Formula & Symmetry & Case & Functional & Remark & Result \\
\hline
HfAl & Cmcm & 0.2 at.% excess Al & r²SCAN + transition-state theory with r²SCAN vibrations & this method missed its lab check on diffusion in compounds; a lower path may exist & -d ln D/d(1/k$_{BT}$) at 300 °C, D being the net-transport (not tracer) diffusivity of Hf along b 4.27 eV; log10 of the mass-transport (non-tracer) diffusion coefficient of Hf along the b axis in cm²/s at 100 °C -60.8; log10 of the mass-transport (non-tracer) diffusion coefficient of Hf along the b axis in cm²/s at 300 °C -40.7; log10 of the mass-transport (non-tracer) diffusion coefficient of Hf along the b axis in cm²/s at 400 °C -35.1; pre-exponential D$_{0}$ for net mass transport of Hf along [010], non-tracer 0.0007 cm²/s; activation volume ΔV* of the net-transport diffusion coefficient of Hf along b (not the tracer coefficient) 0.92 atomic volumes \\
HfSi2 & Cmcm & stoichiometric crystal & r²SCAN + transition-state theory with r²SCAN vibrations & this method missed its lab check on diffusion in compounds; a lower path may exist & diffusion activation energy Q of Hf in the c direction at 300 °C (net atomic transport, not tracer) 3.88 eV; base-10 logarithm of the net-transport diffusion coefficient of hafnium along [001], as distinct from its tracer value, in cm²/s at 100 °C -53.3; base-10 logarithm of the net-transport diffusion coefficient of hafnium along [001], as distinct from its tracer value, in cm²/s at 300 °C -35.0; base-10 logarithm of the net-transport diffusion coefficient of hafnium along [001], as distinct from its tracer value, in cm²/s at 400 °C -29.9; D$_{0}$,c(Hf), net-transport diffusivity, not tracer 0.1 cm²/s; V$_{a}$ of D_Hf parallel to the c-axis (net-transport diffusivity, not tracer) 1.45 atomic volumes \\